First-principles data

Mg3Cd3S2Te4 in Cm by PET-OMat-S (machine-learned potential) -> bulk elastic modulus 40 GPa
Cu3FeSe2S2 in Cmm2, 1 + 1 superlattice by PBEsol -> bulk elastic modulus 40 GPa
davemaoite (CaSiO3) in Pm-3m by AFQMC -> bulk elastic modulus 244 GPa [measured: bulk modulus = 246 GPa (perovskite, from high-pressure compression data, K0' = 4, not quenchable)]
NbAsP in P2/c, 2:2 superlattice by PET-MAD-S 1.6 (machine-learned potential) -> bulk elastic modulus 116 GPa
YScN2 in P4/mmm, 1 + 1 superlattice by r2SCAN -> bulk elastic modulus 186 GPa
C15 ScAl2 by SevenNet-0 (machine-learned potential) -> bulk elastic modulus 90 GPa
MnFeW2P4 (manganese iron tungsten phosphide) in P-6m2, 2:2 superlattice by PET-OMat-S (machine-learned potential) -> bulk elastic modulus 178 GPa
MnCoPtGa in F-43m by PET-OMat-S (machine-learned potential) -> bulk elastic modulus 165 GPa
antifluorite Mg2C by PBEsol+D3 -> bulk elastic modulus 100 GPa [measured: bulk modulus = 87 GPa (cubic)]
Gd3InO (gadolinium indium oxide) in Pm-3m by MACE-MPA-0 (machine-learned potential) -> bulk elastic modulus 87 GPa
CeAuSi (cerium gold silicide) in P63mc by MACE-MPA-0 (machine-learned potential) -> bulk elastic modulus 73 GPa
Er2BiSe (erbium bismuth selenide) in R-3m by SevenNet-0 (machine-learned potential) -> bulk elastic modulus 76 GPa
Hf4ZnSn intermetallic in P4/mmm, 1:1 superlattice by MACE-MPA-0 (machine-learned potential) -> bulk elastic modulus 90 GPa
SrCaAg2AsP in P3m1, 1:1 superlattice by PBEsol -> bulk elastic modulus 62 GPa
CaCoAuGe2 (calcium cobalt gold germanide) in I-4m2 by PBEsol -> bulk elastic modulus 95 GPa
wurtzite GaP by GFN1-xTB (tight binding) -> bulk elastic modulus 69 GPa [measured: GaP (zincblende, F-43m): bulk modulus = 88.7 GPa]
Ir2Sn2SeS in P-1, 4:4 superlattice by PET-OMat-S (machine-learned potential) -> bulk elastic modulus 118 GPa
KNaCu2TeSe in P3m1, 1:1 superlattice by PET-OMAD-S (machine-learned potential) -> bulk elastic modulus 36 GPa
NaAlTe2 (sodium aluminum telluride) in P-3m1 by MACE-MPA-0 (machine-learned potential) -> bulk elastic modulus 32 GPa
Co2GaGe (cobalt gallium germanide) in Fm-3m by PET-OMat-S (machine-learned potential) -> bulk elastic modulus 156 GPa
CuNiO2 (copper nickel oxide) in P-4m2, 2:2 superlattice by MACE-MPA-0 (machine-learned potential) -> bulk elastic modulus 110 GPa
MoAs in I41md by PBEsol -> bulk elastic modulus 204 GPa
SrAgIn2Sn intermetallic in I4mm by PET-OMat-S (machine-learned potential) -> bulk elastic modulus 40 GPa
CoPdNi6Ge4 (cobalt palladium nickel germanide) in P4mm, 1:1 superlattice by PET-OMat-S (machine-learned potential) -> bulk elastic modulus 166 GPa